Calculations on a (001)-oriented surface of bronze-phase titanium dioxide (film 12.5 angstroms in thickness) with PBE yield an electron affinity of 4.4 eV. Experiment gives TiO2 (phase not stated) an electron affinity of 4 eV.
With PBE+rVV10L, we obtain for Tc (space group Fm-3m) a density of states within about 0.2 eV of the Fermi level of 1.120 states/eV per atom and a mean Fermi velocity of 6.703 10⁵ m/s.
Calculations on the (10-11) surface of PtNi2 (space group P-3m1) (8.5 Å film) with PBE yield a calculated band gap of 0.0 eV.
With PBEsol, we obtain for a (11-20)-oriented surface of ordered Ge0.5Si0.5C (space group R3m, No. 160) (6.3 Å thick hydrogen-passivated film) a distance between the film's outermost nuclei other than H of 4.806 Å and a shortest distance between two atoms other than H of 1.870 Å.
With PBEsol, we obtain for a neutral N vacancy in delta′-Ti2N (space group I41/amd) (30-atom cell) a mean outward shift of the defect site's first shell of neighbours of 0.022 Å and a largest shift of a host atom of 0.073 Å.
Calculations on a two-dimensional structure of 3R-molybdenum diselenide (3-layer stack) with r²SCAN (remark: doubtful) yield an electron affinity of 4.0 eV.
With PBEsol, we obtain for Cd2YBiO4Br2 (space group Pm, No. 6) a density of 5.894 g/cm³, a mean distance to the nearest neighbour of 2.274 Å, a lattice constant a of 6.579 Å, a lattice constant b of 4.180 Å, a lattice constant c of 7.651 Å and a β of the conventional cell of 91.80 °.
With PBEsol, we obtain for ordered Ga0.8Al0.2P0.8As0.2 (space group Imm2, No. 44) a hole mass (harmonic mean over directions) of 0.211 m_e, a shear modulus (Hill average) of 49.62 GPa, a Young's modulus (Hill average) of 123.9 GPa, a Poisson's ratio (Hill average) of 0.248 and a Vickers hardness (empirical estimate) of 7.493 GPa.